Simulation summary

| Crystal | Space group | Method | Formation enthalpy [eV atom⁻¹] |
|---|---|---|---|
| Cs2PbO2 | P-1 | r2SCAN+rVV10 | -1.4 |